DFT results

Fe4CoAl2 [R-3m] by EAM (force field) -> G_Hill 65.54 GPa, E_VRH 169.5 GPa, c11 249.3 GPa, c12 96.14 GPa, c13 74.17 GPa, c33 243.8 GPa
Fe2Co2Al7 [C2/m], (0 1 0) slab, 11.1 Å thick layer by MS1 -> calculated band gap 0.00 eV
In3Ga3S2Se4 [P3m1], V_S^0 (site 1 of 2), 36 atoms/cell by rVV10 -> mean radial shift ⟨Δr⟩ of the defect's first neighbours (negative if inward) 0.439 Å, max. displacement of host atoms 2.169 Å
Nb2CrRu [P4/mmm], (1 1 0) slab, 8.7 Å thick layer by mBEEF (remark: doubtful: the cells may be in different spin or electronic states, so their differences needn't come from the stated change) -> electronic DOS in a window of about ±0.2 eV centered on the Fermi energy 0.959 states/eV per atom
MnCoPt2Ni2 [P2/m], (0 0 1) slab, 19.0 Å thick layer by HISS (remark: doubtful: it includes the strain energy of another functional's geometry) -> surface energy γ 1.36 J m⁻²
HfTa5C5 [C2/m] by optB88-vdW -> electronic DOS in a window of about ±0.4 eV centered on the Fermi energy 0.332 states/eV per atom
Sr2SbBr [I41/amd] by SOGGA (remark: doubtful) -> ε∞ (isotropic average) 7.863, zero-frequency electronic refractive index (directional average) 2.804
AlB2-type ScB2 [P6/mmm], Pb substituting for Sc, 1 in 8 by DFT (LDA) (remark: doubtful: it includes the strain energy of another functional's geometry) -> substitution energy E_sub 6.03 eV